First-principles data

At the transition-state theory on optB88-vdW//r²SCAN+rVV10 level, dicarbonyl(cyclopentadienyl)(ethyl)ruthenium adsorbed on clean C54-TiSi$_{2}$(001) surface (slab cell with a surface area of 1.57 nm²) (remark: not checked against measurements; includes a rearrangement of the surface; the adsorbed molecule has a nearly broken bond; the slab has a lower form) shows an Arrhenius desorption activation energy of the intact molecule at 250 °C of 2.47 eV, a base-10 logarithm of the rate constant for desorption of the intact molecule in s⁻¹ at 150 °C of -7.1, a base-10 logarithm of the rate constant for desorption of the intact molecule in s⁻¹ at 250 °C of -1.4, a base-10 logarithm of the rate constant for desorption of the intact molecule in s⁻¹ at 350 °C of 2.4 and a base-10 logarithm of the rate constant for desorption of the intact molecule in s⁻¹ at 450 °C of 5.1.
At the transition-state theory on optB88-vdW//r²SCAN+rVV10 level, (dimethylamino)trimethylsilane adsorbed on amine-functionalized monoclinic HfO$_{2}$(001) bearing 3.8 bridging NH$_{2}$ and 3.8 bridging OH groups per square nanometer (slab cell with a surface area of 1.06 nm²) (remark: not checked against measurements; the slab has a lower form) shows an Arrhenius desorption activation energy of the intact molecule at 250 °C of 0.70 eV, a base-10 logarithm of the rate constant for desorption of the intact molecule in s⁻¹ at 150 °C of 9.0, a base-10 logarithm of the rate constant for desorption of the intact molecule in s⁻¹ at 250 °C of 10.6, a base-10 logarithm of the rate constant for desorption of the intact molecule in s⁻¹ at 350 °C of 11.7 and a base-10 logarithm of the rate constant for desorption of the intact molecule in s⁻¹ at 450 °C of 12.5.
At the transition-state theory on HSE06-D3(BJ)//r²SCAN+rVV10 level, acetic acid adsorbed on OH-terminated amorphous Ta$_{2}$O$_{5}$ (4.7 OH nm⁻²) (slab cell with a surface area of 1.27 nm²) (remark: not checked against measurements; one patch of a glass that a learned potential made; the slab has a lower form) shows an Arrhenius desorption activation energy of the intact molecule at 250 °C of 1.46 eV, a base-10 logarithm of the rate constant for desorption of the intact molecule in s⁻¹ at 150 °C of 0.8, a base-10 logarithm of the rate constant for desorption of the intact molecule in s⁻¹ at 250 °C of 4.1, a base-10 logarithm of the rate constant for desorption of the intact molecule in s⁻¹ at 350 °C of 6.3 and a base-10 logarithm of the rate constant for desorption of the intact molecule in s⁻¹ at 450 °C of 7.9.
According to transition-state theory on optB88-vdW//r²SCAN+rVV10, bis(ethylcyclopentadienyl)ruthenium adsorbed on a full inhibitor layer of acetic acid (bound by AcOH + OH* → C2H3O2* + H2O; 0.7 per nm²) on methylated amorphous SiO2 (a model of SiOCH), with 2.8 Si-CH3 and 1.4 OH per nm² (1.45 nm² cell) (remark: not checked against measurements; one patch of a glass that a learned potential made; the slab may have a lower form; with estimated vibrations) has an Arrhenius desorption activation energy of the intact molecule at 250 °C of 0.83 eV, a base-10 logarithm of the rate constant for desorption of the intact molecule in s⁻¹ at 150 °C of 8.3, a base-10 logarithm of the rate constant for desorption of the intact molecule in s⁻¹ at 250 °C of 10.2 and a base-10 logarithm of the rate constant for desorption of the intact molecule in s⁻¹ at 350 °C of 11.5.
At the transition-state theory on r²SCAN+rVV10 level, Mo(CO)6 adsorbed on a full inhibitor layer of isopropanol (bound by iPrOH + OH* → C3H7O* + H2O; 3.6 per nm²) on OH-terminated amorphous Al$_{2}$O$_{3}$ (7.2 OH nm⁻²) (slab cell with a surface area of 1.11 nm²) (remark: not checked against measurements; one patch of a glass that a learned potential made; the slab has a lower form; with estimated vibrations) shows an Arrhenius desorption activation energy of the intact molecule at 250 °C of 0.39 eV, a log10(A$_{des}$ / s⁻¹) for molecular desorption at 250 °C of 16.4, a base-10 logarithm of the rate constant for desorption of the intact molecule in s⁻¹ at 150 °C of 11.7 and a base-10 logarithm of the rate constant for desorption of the intact molecule in s⁻¹ at 250 °C of 12.6.
At the transition-state theory on optB88-vdW//r²SCAN+rVV10 level, CF3C2H4SH adsorbed on pristine Ru(0001) (slab cell with a surface area of 1.01 nm²) (remark: not checked against measurements) shows an Arrhenius desorption activation energy of the intact molecule at 250 °C of 1.52 eV, a base-10 logarithm of the rate constant for desorption of the intact molecule in s⁻¹ at 150 °C of 0.4, a base-10 logarithm of the rate constant for desorption of the intact molecule in s⁻¹ at 250 °C of 3.9, a base-10 logarithm of the rate constant for desorption of the intact molecule in s⁻¹ at 350 °C of 6.2 and a base-10 logarithm of the rate constant for desorption of the intact molecule in s⁻¹ at 450 °C of 7.9.
According to transition-state theory on rev-vdW-DF2//r²SCAN+rVV10, (dimethylamino)trimethylsilane adsorbed on non-crystalline Si$_{3}$N$_{4}$ with areal densities of 4.3 F and 4.3 NH per square nanometre (slab cell with a surface area of 1.16 nm²) (remark: not checked against measurements; one patch of a glass that a learned potential made; the slab has a lower form) has an Arrhenius desorption activation energy of the intact molecule at 250 °C of 0.59 eV, a base-10 logarithm of the rate constant for desorption of the intact molecule in s⁻¹ at 150 °C of 11.0 and a base-10 logarithm of the rate constant for desorption of the intact molecule in s⁻¹ at 250 °C of 12.4.
According to transition-state theory on rev-vdW-DF2//r²SCAN+rVV10, MoOCl4 adsorbed on a full inhibitor layer of aniline (bound by aniline → C6H6N* + ½ H2; 2.6 per nm²) on pristine Mo(110) (slab cell with a surface area of 1.54 nm²) (remark: not checked against measurements; each molecule is taken to wait as the bound ion; the adsorbed precursor is ionized, so this holds only at about one per cell; with estimated vibrations) has an Arrhenius desorption activation energy of the intact molecule at 400 °C of 2.08 eV, a base-10 logarithm of the rate constant for desorption of the intact molecule in s⁻¹ at 250 °C of -3.5, a base-10 logarithm of the rate constant for desorption of the intact molecule in s⁻¹ at 400 °C of 1.0 and a base-10 logarithm of the rate constant for desorption of the intact molecule in s⁻¹ at 550 °C of 3.8.
According to transition-state theory on rev-vdW-DF2//r²SCAN+rVV10, tetrakis(dimethylamido)molybdenum adsorbed on a full inhibitor layer of (dimethylamino)trimethylsilane (bound by SiMe3(NMe2) → SiC5H14N* + ½ H2; 2.0 per nm²), less one molecule per cell, on bare W(110) (1.48 nm² cell) (remark: not checked against measurements; with estimated vibrations) has an Arrhenius desorption activation energy of the intact molecule at 250 °C of 2.58 eV, a base-10 logarithm of the rate constant for desorption of the intact molecule in s⁻¹ at 150 °C of -7.6, a base-10 logarithm of the rate constant for desorption of the intact molecule in s⁻¹ at 250 °C of -1.7 and a base-10 logarithm of the rate constant for desorption of the intact molecule in s⁻¹ at 350 °C of 2.2.
At the transition-state theory on r²SCAN+rVV10 level, bis(ethylcyclopentadienyl)ruthenium adsorbed on a full inhibitor layer of ethanol (bound by EtOH + OH* → C2H5O* + H2O; 4.1 per nm²), less one molecule per cell, on OH-terminated amorphous TiO$_{2}$ (4.1 OH nm⁻²) (slab cell with a surface area of 1.46 nm²) (remark: not checked against measurements; one patch of a glass that a learned potential made; with estimated vibrations) shows an Arrhenius desorption activation energy of the intact molecule at 250 °C of 0.68 eV, a log10(A$_{des}$ / s⁻¹) for molecular desorption at 250 °C of 18.2, a base-10 logarithm of the rate constant for desorption of the intact molecule in s⁻¹ at 150 °C of 10.1, a base-10 logarithm of the rate constant for desorption of the intact molecule in s⁻¹ at 250 °C of 11.7 and a base-10 logarithm of the rate constant for desorption of the intact molecule in s⁻¹ at 350 °C of 12.7.
According to transition-state theory on r²SCAN+rVV10, MoO2Cl2 adsorbed on TiN(111), with a full layer of O in the places of the next N, and H on one O in three (0.93 nm² cell) (remark: not checked against measurements; crowded by its periodic images; the adsorbed molecule is an ion) has an Arrhenius desorption activation energy of the intact molecule at 250 °C of 1.25 eV, a log10(A$_{des}$ / s⁻¹) for molecular desorption at 250 °C of 17.5, a base-10 logarithm of the rate constant for desorption of the intact molecule in s⁻¹ at 150 °C of 2.6, a base-10 logarithm of the rate constant for desorption of the intact molecule in s⁻¹ at 250 °C of 5.5, a base-10 logarithm of the rate constant for desorption of the intact molecule in s⁻¹ at 350 °C of 7.4 and a base-10 logarithm of the rate constant for desorption of the intact molecule in s⁻¹ at 450 °C of 8.7.
At the transition-state theory on r²SCAN+rVV10 level, (tert-butyl)phosphine adsorbed on clean silicon (100) surface with p(2×2) ordering of buckled dimers (slab cell with a surface area of 1.18 nm²) shows an Arrhenius desorption activation energy of the intact molecule at 250 °C of 1.67 eV, a log10(A$_{des}$ / s⁻¹) for molecular desorption at 250 °C of 17.3, a base-10 logarithm of the rate constant for desorption of the intact molecule in s⁻¹ at 150 °C of -2.6, a base-10 logarithm of the rate constant for desorption of the intact molecule in s⁻¹ at 250 °C of 1.2, a base-10 logarithm of the rate constant for desorption of the intact molecule in s⁻¹ at 350 °C of 3.7 and a base-10 logarithm of the rate constant for desorption of the intact molecule in s⁻¹ at 450 °C of 5.6.